Simulation summary

compound  space group  case  observed  theory  remark  result
spherocobaltite (cobalt(II) carbonate)  -  -  -  r2SCAN meta-GGA  not the ground state  highest spin moment of any atom 2.713 Bohr magnetons
ReMoW$_2$S$_8$  -  isolated sheet  -  GFN1-xTB (tight binding)  -  mean density of states in a window of roughly ±0.4 eV centred on E$_F$ 0.253 states/eV per atom; ω$_{max}$(Γ) of the simulation cell 416.4 cm^-1
ZnSe (zinc(II) selenide)  P4/nmm, No. 129  isolated sheet, 4 layers  ZnSe (F-43m): ionisation energy = 6.7 eV (approximate value)  DFT-LDA  -  E$_{vac}$ − E$_{VBM}$ 5.87 eV
GaGe$_2$SbTe$_5$  P3m1, No. 156  Sb$_\text{Ge}$ (q = 0) defect (site 1 of 2), 36-atom cell, from the pure elements  -  DFT-LDA  doubtful: it includes the strain energy of another functional's geometry  E$_{form}$ -0.40 eV
Ga$_2$AlAs$_3$  P1, No. 1  V$_\text{Al}$ (q = 0) defect (site 1 of 2), 24-atom cell  -  DFT (PBE)  -  average outward relaxation of the first-neighbor shell around the defect -0.117 Å; largest displacement of a host atom 0.158 Å
Ga$_3$In$_2$Sb$_5$  R3m, No. 160  -  -  DFT (PBEsol)  -  atomic volume 31.0 Å³/atom
Cd$_2$HgF$_6$  P$\bar{3}$m1, No. 164  Cu$_\text{Cd}$ defect, 1 in 8  -  DFT (PBEsol)  -  calculated largest energy gap near the Fermi level 0.613 eV; calculated energy separation between the highest filled and lowest empty states 0.613 eV
CdI2-type hafnium disulphide  -  isolated sheet, 1 layer  -  rev-vdW-DF2  -  E$_{vac}$ − E$_{CBM}$ 5.27 eV
AuAg  R$\bar{3}$m, No. 166  (11$\bar{2}$0) slab, 8.6 Å film  -  vdW-DF  -  mean density of states in a window of roughly ±0.2 eV centred on E$_F$ 0.284 states/eV per atom
Sb$_4$Se$_3$S$_3$  -  isolated sheet  -  HSEsol  doubtful: it includes the strain energy of another functional's geometry  mixing energy relative to isostructural Sb$_2$S$_3$ and Sb$_2$Se$_3$ sheets 7.521 meV/atom
TaPbSe$_2$  P$\bar{6}$m2, No. 187  (11$\bar{2}$0) slab, 5.2 Å film  -  SevenNet-0 (machine-learned potential)  -  surface energy σ 0.53 J m-2
GeSiCSn  R3m  (11-20) surface, 7.5 Å film  -  DFT (PBEsol)  -  E$_{vac}$ − E$_{CBM}$ 4.38 eV